Within DFT (r2SCAN), Pd_Ga in cubic gallium(III) phosphide (charge -3, atom: Ga with 4 P at 2.30 to 2.38 Å, 3.8 Å from the defect) is found to have a Bader charge of Ga (ground state) of 0.77 e and a change in the Bader charge of Ga (from the perfect crystal) of -0.03 e.